crystal, symmetry, case, theory, remark, result
"unpassivated Ge(100) surface, p(2×2) reconstruction with buckled dimers", -, "etch step (*Ge)2(*GeCl)GeCl → the surface without it + GeCl2(g) (GeCl2 leaving, with its neighbour's Cl; once the site has reacted with 1 Cl2), surface area of 1.28 nm² per cell", RPBE//r²SCAN+rVV10, not checked against measurements; for the first to leave a perfect terrace; it's only for a move to another site; other bonds change too, "energy of reaction to the adsorbed products, desorption energy not included 1.56 eV"
zinc-blende AlAs, F-43m, "interstitial B, charge +1, no free-carrier scattering", HSE06 (partly with r²SCAN force constants) + T-matrix and Boltzmann transport, "the same calculation in r2SCAN missed its lab check on dopants that give free carriers; the defect's scattering is probably a little low; from a small supercell, whose images affect the defect strongly", κ_lat(300 K) at a defect concentration of 1×10¹⁷ cm⁻³ 99.4 W/(m·K); lattice thermal conductivity at 300 K for a defect concentration of 1 × 10¹⁸ cm⁻³ 94.4 W/(m·K); lattice heat conductivity for 1 × 10¹⁹ defects per cubic centimeter at 300 K 70.9 W/(m·K); 300 K lattice thermal conductivity at a defect density of 1E20 cm-3 31.8 W/(m·K); phonon thermal conductivity at 300 K and a defect density of 1 × 10²¹ cm⁻³ 11.0 W/(m·K)
ferroelectric LiNbO3, R3c, "In on Nb's site, with the pure elements as reservoirs", rev-vdW-DF2 with HSE06 band edges, not checked against measurements, formation energy for E_F in the middle of the band gap 6.13 eV; stable charge state q at midgap E_F -2 e
surface-hydroxylated α-Al2O3(0001) with bridge-bonded OH at an areal density of 15.3 nm⁻², -, "band of the O-H stretch of weakly hydrogen-bonded OH bonded to two Al (one mode per cell) at the reacting site after the step O-H* + HfI4 → O-HfI3* + HI, in-plane cell area of 1.4 nm²", rev-vdW-DF2, such values missed their lab check in r2SCAN+rVV10; the product may have lower forms, harmonic vibrational frequency 3606 cm⁻¹
elemental silicon, "Fd-3m, No. 227", "Ar interstitial at an extrinsic (111) SF, in the q = 0 charge state", r²SCAN (VASP), -, Bader partial charge of argon at the most energetically favourable position within or adjacent to the fault -0.2 e; minimum Ar–Si separation for the most stable site at or adjacent to the fault 2.663 Å; Bader charge of Ar far from the fault -0.2 e; shortest nearest-neighbour distance d(Ar–Si) at a site remote from the fault 2.544 Å; relaxation volume far from the fault 25.0 Å3
PtAl, "P2_13, No. 198", -, r2SCAN meta-GGA, not checked against measurements, bulk ballistic conductance per unit area along [10-1] at 300 K 0.196 ×10¹⁵ S/m²
gallium mononitride, -, "defect pair of arsenic at the nitrogen position and a missing nitrogen atom, charge 0, spin 1/2, about Cs symmetry, nucleus: Ga with 4 N at 1.92 to 1.94 Å, 6.19 Å from the atom with the most spin", DD-PBE0 on HSE06 geometries, the isotropic part lacks core polarization, isotropic hyperfine parameter a(⁶⁹Ga) 58.5 MHz; anisotropic part (A∥ − a_iso)/2 of the ⁶⁹Ga hyperfine interaction 5.02 MHz
gaseous Pd(CO)4⁻, -, "doublet, in loosely held pieces, anion of: tetracarbonylpalladium", ωB97X-D3(BJ), -, Pd Hirshfeld charge 0.25 e; Pd Hirshfeld spin population 0.11
"clean W(110) vs. a-Si3N4, σ(NH2) = 4.3 nm⁻², σ(NH) = 4.3 nm⁻²", -, "initial uptake of tetrakis(dimethylamido)hafnium after the inhibitor 3-hexyne (100 Pa; a full layer wherever it stays), partial pressure of the precursor: 10 Pa", transition-state theory on optB88-vdW//r²SCAN+rVV10 (no better than guessing on published processes), "r2SCAN+rVV10 missed its lab check on sticking probabilities; first steps on ideal surfaces, not a film's selectivity; one patch of a glass that a learned potential made; the slab has a lower form; this approach missed its lab check on selectivity; uptake on W(110) is rough", log10 of the uptake rate ratio of W(110) to Si3N4 at 150 °C -19.8; log10 of the uptake rate ratio of W(110) to Si3N4 at 250 °C -16.4; log10 of the uptake rate ratio of W(110) to Si3N4 at 350 °C -13.8
amorphous InGaZnO4 of low density (5.53 g/cm³), -, "O atom (bonded to 3 In and 1 Zn; 2.65 Å from the defect) at an O vacancy holding one H (charge +1; as H on metal; the missing O was bonded to 3 In and 1 Zn; nearest metals In at 1.8 Å, In at 2.5 Å, In at 2.8 Å, In at 2.9 Å and Zn at 3.0 Å)", r2SCAN meta-GGA, "not checked against measurements; a learned potential made the glass; without the cell's charged background, about 0.2 eV higher per unit of positive charge; with the core hole its sign may differ", "initial-state O 1s core-level shift (CLS) from the mean O binding energy in the defect-free film 0.51 eV; O 1s binding energy shift in the initial-state approximation, relative to the same atom without the defect 0.27 eV"
amorphous SiO2 with 4.1 OH per nm², -, "band of the antisymmetric C-H stretch of CH3 bonded to N (the highest in wavenumber of 3 such; one mode per cell) at the reacting site after the step O-H* + O-Hf(C5H5)(NMe2)2* → (O)2Hf(C5H5)(NMe2)* + HNMe2 (earlier: HfCp(NMe2)3 binds at O-H and loses NMe2 as HNMe2), 1.5 nm² cell", DFT (PBEsol), "one small patch, and a learned potential made the glass; the product may have lower forms", average length of the stretching bonds 1.102 Å
clean wurtzite ZnO(10-10) surface, -, "reaction Zn* + 2 HCl(g) + 2 NMe3(g) → Zn vacancy holding 2 H + ZnCl2(NMe3)2(g) at a top Zn atom (originally bonded to 3 O), surface area of 1.34 nm² per cell", HSE06-D3(BJ)//r²SCAN+rVV10, not checked against measurements, overall ΔE per removed atom -3.23 eV
gas-phase dissociative electron attachment e⁻ + SnCl2(OMe) → SnCl2 + OCH3⁻, -, -, r²SCAN-D4//ωB97X-D3(BJ), not checked against measurements, thermochemical threshold E_th(0 K) -0.07 eV
amorphous gallium zinc oxide with an atomic Ga:Zn ratio of 1:5, -, "Zn atom (bonded to 4 O; 2.60 Å from the defect) at interstitial H (charge -1; as H on metal; nearest metals Zn at 1.6 Å, Zn at 1.8 Å, Zn at 2.6 Å, Ga at 2.9 Å and Zn at 3.2 Å)", r2SCAN meta-GGA, such values missed their lab check; a learned potential made the glass; usually not the lowest form at this charge, ⁶⁷Zn NQCC (C_Q) 23.7 MHz; asymmetry η_Q of the quadrupole coupling tensor 0.56
ordered Hf0.5Zr0.5O2, "Cmmm, No. 65", "arsenic interstitial, best-case growth conditions for incorporation, μ_As = 0 eV with the elemental standard state as zero", r²SCAN with HSE06 band edges, a lower state may be missing; an unsure finite-size correction; not checked against measurements, energy of formation for net charge +5 with the electron chemical potential at the VBM -8.62 eV; energy of formation for net charge +4 with the electron chemical potential at the VBM -5.67 eV
wurtzite AlN co-doped with Mg (25% of cation sites) and W (8.33% of cation sites), -, "fully relaxed, single Al32Mg12W4N48 SQS", DFT (PBEsol), "the same calculation in r2SCAN+rVV10 missed its lab check; the gap is narrow, which makes responses unsure", "ε∞ (E ⊥ c) 5.58; extraordinary component of the high-frequency dielectric tensor, E ∥ c 5.85"
reaction MoOCl4* + H* → MoOCl3* + HCl* on Si-terminated Mo5Si3(110), -, -, harmonic transition-state theory on r²SCAN+rVV10//rev-vdW-DF2, the same calculation in rev-vdW-DF2 missed its lab check on barriers; a bond is so stretched that an adsorbate may be little more than its pieces, "log10 of the reverse rate constant in s⁻¹ at 300 °C, per site at unit coverages 0.0"
Ni on the Ru site at the Σ3 (112)[1-10] symmetric tilt grain boundary of CsCl-type RuAl, -, solute coverage 4.59 atoms/nm², PBEsol + Landauer transport, the same calculation in r2SCAN missed its lab check on pure metals' clean boundaries; the solute hardly binds there; the solute's site lies off the boundary plane; the solute changed the boundary's structure; may not be converged, segregation-induced change in GB specific resistance 0.531 fΩ m²; resistance-area product 1.15 fΩ m²; average probability of electron reflection 61.2 %; Landauer conductance per unit area 0.5307 ×10¹⁵ S/m²
displacement of 3 H2O from aqueous [In(H2O)6]³⁺ by one C5H7NO4²⁻ ion to form [In(C5H7NO4)(H2O)3]⁺, -, "ligand, in any protonation state: L-glutamate", DLPNO-CCSD(T)/CBS//B3LYP-D4 plus ωB97M-V/SMD solvation with no outer waters, the same calculation in ωB97M-V/SMD missed its lab check; the method's mean absolute error on like measurements is 9.5 log units, log₁₀ K_bind (25 °C) 31.9
an N vacancy in a stack of amorphous HfO2 between TiN(001) electrodes with 5.2 more O per nm², -, "4.3 Å inside the electrode from interface 1, at a site bonded to 6 Ti, 8.6×10¹³ per cm²", HSE06 hybrid DFT, one site in one model; includes another atom's leaving its site; includes a wider rearrangement of the stack; not checked against measurements, "E_form (E_F = electrode Fermi level, μ referenced to molecular N2) 2.14 eV"
zinc-blende cadmium monosulfide, -, "ruthenium interstitial, using elemental reference phases for the atomic chemical potentials", rev-vdW-DF2 with HSE06 band edges, a lower state may be missing; not checked against measurements, formation energy for E_F in the middle of the band gap 3.54 eV; stable charge state q at midgap E_F 1 e
gas-phase dissociative electron attachment e⁻ + MoO2Me → Mo(O)Me + O⁻, -, -, PBE0-D3(BJ)//ωB97X-D3(BJ), not checked against measurements, thermochemical threshold E_th(0 K) 4.96 eV
gallium monoarsenide, -, lithium at the gallium position, DD-RSH-CAM, a further charge may be stable, most positive stable charge 0.00 e; minimum stable charge q_min -2 e
"amorphous mixed oxide of indium, gallium and zinc in the atomic proportions 2:2:1", -, "O atom (bonded to 1 In, 1 Ga and 1 Zn at 1.81 to 2.05 Å), defect-free, melt-quenched sample 3", r2SCAN meta-GGA, such values missed their lab check; a learned potential made the glass, C_Q(¹⁷O) 5.98 MHz; asymmetry η_Q of the quadrupole coupling tensor 0.17
"SiMe3(NMe2) adsorbed on hydroxylated anatase TiO2(001), with 4.7 terminal OH per nm²", -, "coverage 0.78 per nm², reacted: SiC5H16N (with H from the surface, unbound)", HSE06-D3//r²SCAN+rVV10, not checked against measurements; the real surface's reconstruction is left out; other products may be lower, reactive adsorption energy from the gas (negative if exothermic) -1.38 eV
reaction Ti(NH2)CpCl2* → TiCpCl2* + NH2* on N/Ti-terminated TiN(100), -, -, harmonic transition-state theory on RPBE//rev-vdW-DF2, -, "lg(k_fwd/s⁻¹) at 200 °C 5.1; lg(k_fwd/s⁻¹) at 300 °C 6.4; lg(k_fwd/s⁻¹) at 400 °C 7.4; log10 of the reverse rate constant in s⁻¹ at 300 °C, per site at unit coverages 6.0"
"Zn0.67Mg0.33O (wurtzite, [V_O] = 6.25% of O sites, uncompensated)", -, "fully relaxed, one Zn32Mg16O45 SQS, lowest unconstrained polarization switching pathway found for 48 f.u.", r²SCAN+rVV10, -, V_TS per cation 23.11 Å3; axial ratio c/a at the transition state 1.579; calculated E_g (at the transition state) 2.60 eV
gaseous CH2=C=CH2, -, name: allene, binary-encounter-Bethe (BEB) theory on Hartree-Fock orbitals with an ωB97M-V threshold, not checked against measurements, total electron-impact ionization cross section at 100 eV 6.86 Å²; total electron-impact ionization cross section at 200 eV 5.39 Å²; total electron-impact ionization cross section at 500 eV 3.13 Å²; total electron-impact ionization cross section at 1000 eV 1.89 Å²
amorphous Ga2O3 (a-Ga2O3), -, "Ga atom (neighbours O at 1.85, 1.85 and 1.89 Å; nearest metal Ga at 2.82 Å; 1.41 Å from the defect) with the most spin in its sphere at an O vacancy holding one H (charge 0; as H on metal; the missing O was bonded to 3 Ga; nearest metals Ga at 1.4 Å, Ga at 1.8 Å, Ga at 2.6 Å, Ga at 3.4 Å and Ga at 3.5 Å)", r2SCAN meta-GGA, a learned potential made the glass; this form is never the stable one in HSE06, s-orbital spin population in the atom's PAW sphere 0.112 electrons; α minus β p-electron population in the atom's PAW sphere 0.108 electrons; atomic d spin population ρ_d within the PAW radius 0.008 electrons
pristine Ru(0001), -, "Cl atom (in Cl3MoO; bonded to Mo, and to 2 Ru of the surface; one of 2 alike) of the adsorbed product of the step MoOCl4 → MoOCl3* + Cl*, at a coverage of 0.99/nm²", r²SCAN+rVV10, the product may have lower forms, bond distance R(Cl–Mo) 2.70 Å; shortest Cl–Ru bond length to the surface 2.57 Å; longest adsorbate–surface Cl–Ru bond 2.60 Å; Δz above the uppermost heavy atom of the adsorbate-free surface 2.2 Å
clean MgO(100) slab, -, "reaction Mg* + BCl3(g) → [1 B in Mg's place, with 1 Cl adsorbed]* + MgCl2(g) at a top Mg atom (originally bonded to 5 O), surface area of 1.41 nm² per cell", ωB97M-V//r²SCAN+rVV10, not checked against measurements, reaction energy of the conversion 0.64 eV
monoclinic HfO2, P21/c, "interstitial C, charge +1, spin 1/2, about C1 symmetry, nucleus: O with 4 Hf at 2.08 to 2.24 Å, 2.54 Å from the atom with the most spin", r²SCAN on HSE06 geometries, in a test radical the isotropic part was over 25% off the all-electron value, isotropic ¹⁷O hyperfine constant A_iso -18.9 MHz; ¹⁷O anisotropic HFCC A_aniso (A∥ = A_iso + 2A_aniso) -3.25 MHz